First-principles data

zirconium dibromide (ZrBr<sub>2</sub>) (space group R-3, no. 148)
functional: optB88-vdW//rev-vdW-DF2
remark: not checked against measurements; has imaginary modes; open d shells are described poorly without a U
harmonic formation free energy at 200 °C relative to solid Zr and gaseous Br<sub>2</sub> at 1 bar: -1.278 eV/atom
harmonic formation free energy at 300 °C relative to solid Zr and gaseous Br<sub>2</sub> at 1 bar: -1.225 eV/atom
harmonic formation free energy at 400 °C relative to solid Zr and gaseous Br<sub>2</sub> at 1 bar: -1.173 eV/atom

Pd<sub>2</sub>N (space group Pnnm, no. 58)
functional: RPBE//rev-vdW-DF2
remark: not checked against measurements; counts from a falsely ferromagnetic state of an element; has imaginary modes
harmonic formation free energy at 200 °C relative to solid Pd and gaseous N<sub>2</sub> at 1 bar: 0.814 eV/atom
harmonic formation free energy at 300 °C relative to solid Pd and gaseous N<sub>2</sub> at 1 bar: 0.831 eV/atom
harmonic formation free energy at 400 °C relative to solid Pd and gaseous N<sub>2</sub> at 1 bar: 0.848 eV/atom

molybdenum diphosphide (MoP<sub>2</sub>) (space group Cmc2<sub>1</sub>, no. 36)
functional: r2SCAN+rVV10//rev-vdW-DF2
remark: not checked against measurements
harmonic Gibbs free energy of formation at 200 °C from solid Mo and black phosphorus: -0.552 eV/atom
harmonic Gibbs free energy of formation at 300 °C from solid Mo and black phosphorus: -0.546 eV/atom
harmonic Gibbs free energy of formation at 400 °C from solid Mo and black phosphorus: -0.540 eV/atom

hafnium tetrachloride (HfCl<sub>4</sub>) (space group P2/c, no. 13)
functional: r2SCAN+rVV10//rev-vdW-DF2
remark: not checked against measurements; has imaginary modes
harmonic formation free energy at 200 °C relative to solid Hf and gaseous Cl<sub>2</sub> at 1 bar: -1.855 eV/atom
harmonic formation free energy at 300 °C relative to solid Hf and gaseous Cl<sub>2</sub> at 1 bar: -1.795 eV/atom
harmonic formation free energy at 400 °C relative to solid Hf and gaseous Cl<sub>2</sub> at 1 bar: -1.735 eV/atom

MoAl<sub>12</sub> (space group Im-3, no. 204)
functional: optB88-vdW//rev-vdW-DF2
remark: not checked against measurements
harmonic ΔG of formation at 200 °C: -0.128 eV/atom
harmonic ΔG of formation at 300 °C: -0.125 eV/atom
harmonic ΔG of formation at 400 °C: -0.123 eV/atom

VCl4 (space group P21/c)
functional: rev-vdW-DF2
remark: not checked against measurements; open d shells are described poorly without a U
harmonic formation free energy at 200 °C relative to solid V and gaseous Cl<sub>2</sub> at 1 bar: -1.013 eV/atom
harmonic formation free energy at 300 °C relative to solid V and gaseous Cl<sub>2</sub> at 1 bar: -0.959 eV/atom
harmonic formation free energy at 400 °C relative to solid V and gaseous Cl<sub>2</sub> at 1 bar: -0.906 eV/atom

zirconium tetrabromide (ZrBr<sub>4</sub>) (space group P2/c, no. 13)
functional: optB88-vdW//rev-vdW-DF2
remark: not checked against measurements; has imaginary modes
harmonic formation free energy at 200 °C relative to solid Zr and gaseous Br<sub>2</sub> at 1 bar: -1.432 eV/atom
harmonic formation free energy at 300 °C relative to solid Zr and gaseous Br<sub>2</sub> at 1 bar: -1.372 eV/atom
harmonic formation free energy at 400 °C relative to solid Zr and gaseous Br<sub>2</sub> at 1 bar: -1.313 eV/atom

CdI2-type cobalt bromide
functional: rev-vdW-DF2
remark: not checked against measurements; open d shells are described poorly without a U
harmonic formation free energy at 200 °C relative to solid Co and gaseous Br<sub>2</sub> at 1 bar: -0.240 eV/atom
harmonic formation free energy at 300 °C relative to solid Co and gaseous Br<sub>2</sub> at 1 bar: -0.192 eV/atom
harmonic formation free energy at 400 °C relative to solid Co and gaseous Br<sub>2</sub> at 1 bar: -0.144 eV/atom